DFT results

hybrid DFT (HSE06) predicts that a pair made of magnesium substituting for silicon and a hydrogen interstitial defect in 4H-SiC (at a cubic (k) Si lattice site, total spin moment 1 μB in the 0 charge state and 0 μB in the -1 charge state) (remark: such values missed their lab check) has a PL band width W(0 K) for electron capture by the 0 state of 0.41 eV.